Simulation summary

freestanding (111)-oriented ZrO₂ thin film 6 cation layers thick, cut from the ferroelectric orthorhombic Pca2_1 phase, polar c axis, 1×2 supercell, 2 OH⁻ adsorbed on the positive surface and as many H⁺ on the negative, 2 Al substituting for Zr and 1 O vacancy, all per 92 Å² cell, dopants in the central layers by r²SCAN+rVV10 (remark: not checked against measurements) -> E_sol (α-Al2O3 and m-ZrO₂ references) 1.718 eV per Al